Calculated properties

When the C vacancy near the interface of a SiO$_2$ layer on 4H-SiC(11$\bar{2}$0) (4H-SiC, 0.8 Å in from interface 2, bonding 1 O + 3 Si) is calculated with r2SCAN (remark: one site in one model; shallow levels aren't counted; the defect moves or rebonds away from this site; includes a wider rearrangement of the stack), the lowest-formation-energy charge state at the 4H-SiC conduction band minimum is 0.00 e.